First-principles data

Ag7 Al8 Na1 O16 (space group P1) was studied in r2SCANh, where its calculated band gap with spin-orbit coupling equals 2.27 eV, its density equals 5.14 g/cm³ and its energy above competing phases equals 59 meV/atom.
O56 Sc1 Y15 Zr16 (space group R-3m) was studied in HSE06, where its calculated band gap with spin-orbit coupling equals 4.35 eV.
Within HSE06, Al16 O48 Sb15 Y1 (space group R3) is found to have a calculated band gap with spin-orbit coupling of 3.84 eV.
ordered SnSe$_{0.0625}$S$_{1.9375}$ (space group R3m) was studied in r2SCANh, where its calculated band gap with spin-orbit coupling equals 2.04 eV, its density equals 4.36 g/cm³ and its energy above competing phases equals 5 meV/atom.
Within HSEsol, Tl23CuMg4Cl32 (space group Cmmm) is found to have a calculated band gap with spin-orbit coupling of 2.71 eV, a density of 5.10 g/cm³ and an energy above competing phases of 25 meV/atom.
Within B3LYP, Ga8 N7 O16 P1 Zn16 (space group Pm) is found to have a calculated band gap with spin-orbit coupling of 2.38 eV, a density of 5.53 g/cm³ and an energy above competing phases of 44 meV/atom.
NaAgGa2Al8S16 (space group I-4m2) was studied in HSE06, where its calculated band gap with spin-orbit coupling equals 3.17 eV, its density equals 2.63 g/cm³ and its energy above competing phases equals 22 meV/atom.
Within HSE06, Mg32 Nb15 O72 V1 (space group P3) is found to have a calculated band gap with spin-orbit coupling of 4.26 eV.